{"compound": "orthorhombic GaBiO3(101)", "space_group": "Pcca, No. 54", "method": "r2SCAN", "surface energy γ [J m⁻²]": 0.69}
{"compound": "orthorhombic ReTaHf(121)", "space_group": "Imma, No. 74", "method": "r2SCAN", "surface energy γ [J m⁻²]": 2.97}
{"compound": "HfZr3N2", "space_group": "Amm2", "system": "(131) surface", "method": "r2SCAN", "surface energy γ [J m⁻²]": 2.26}
{"compound": "Fe2AlB2", "space_group": "Cmmm", "system": "(041) surface", "method": "r2SCAN", "surface energy γ [J m⁻²]": 2.25}